formula & space group & theory & B [GPa] \\
\hline
intermetallic WNi$_{6}$Ag & P4/mmm, tetragonal & DFT-r2SCAN & 215 \\
intermetallic Ba$_{2}$Ag & Pnma, orthorhombic & r2SCAN+rVV10 & 12.5 \\
Ba$_{3}$Sn$_{2}$Sb$_{2}$ (barium tin antimonide) & C2/m, monoclinic & r2SCAN+rVV10 & 33.8 \\
Sc3IrO & R-3c & DFT-r2SCAN & 134 \\